At the hybrid DFT (HSE06) level, the (100) TaRuCo$_2$ surface [I4/mmm] (3.7 Å thick layer) shows a net moment of 0.96 μB/atom.

At the DFT (r2SCAN) level, the (100) Ni$_3$Fe surface [P4/nmm] (6.1 Å thick layer) shows a net moment of 1.30 μB/atom.

At the DFT (r2SCAN) level, the (001) MnFe$_3$Ni$_2$ surface [C2/m] (5.2 Å thick layer) shows a net moment of 2.37 μB/atom.

According to LDA+U, MgNd$_2$Ni$_2$ [P4/mbm] has a net moment of 1.26 μB/atom.

At the HISS level, Ir$_2$Pt$_2$Ni$_3$ [C2/m] shows a net moment of 0.66 μB/atom.

At the DFT (PBEsol) level, the (001) Mn$_5$Co$_6$Si surface [Immm] (5.9 Å thick layer) shows a net moment of 1.68 μB/atom.

At the DFT (r2SCAN) level, the (10$\bar{1}$0) C14 TiZn$_2$ surface (4.3 Å thick layer) shows a net moment of 0.49 μB/atom.

According to DFT (PBEsol), the (100) FeCoPtNi surface [I$\bar{4}$m2] (7.3 Å thick layer) has a net moment of 1.45 μB/atom.

At the DFT (r2SCAN) level, the (100) Fe$_3$Pt surface [I4/mmm] (5.5 Å thick layer) (remark: doubtful) shows a net moment of 2.42 μB/atom.

At the DFT (r2SCAN) level, PdCrO$_4$ [I4$_1$md] shows a net moment of 0.33 μB/atom.

According to DFT (r2SCAN), MnV$_2$Co$_6$Ge$_3$ [Immm] has a net moment of 0.92 μB/atom.

According to vdW-DF-cx, the (110) surface of VRuIrGa [F-43m] (4.2 Å film) has a net moment of 0.00 μB/atom.

According to DFT (PBEsol), NdPtIn [P$\bar{6}$2m] has a net moment of 1.15 μB/atom.

At the DFT (r2SCAN) level, the (10$\bar{1}$0) CrRhAs surface [P$\bar{6}$2m] (5.5 Å thick layer) (remark: not the ground state) shows a net moment of 1.34 μB/atom.

At the DFT (r2SCAN) level, the (110) surface of Sc4FeGa3 [P4/mmm] (9.1 Å film) shows a net moment of 0.31 μB/atom.

At the DFT (PBEsol) level, the (100) EuGa$_4$ surface [I4/mmm] (8.6 Å thick layer) shows a net moment of 1.38 μB/atom.